Simulation summary

vdW-DF2 gives C22H12Se4 (space group P-1, #2) an energy of formation of -0.04 eV/atom.

PET-OMAD-S (machine-learned potential) gives GeSiO4 (space group P-421m) (+1.6% biaxial strain in the (001) plane) a volume of 8.8 Å³/atom.